Calculated properties

Pb4SnTeS4 [R3m], (11-20) surface by r2SCAN+rVV10 (remark: perhaps lowered by a distortion) → specific surface energy 0.5 J/m2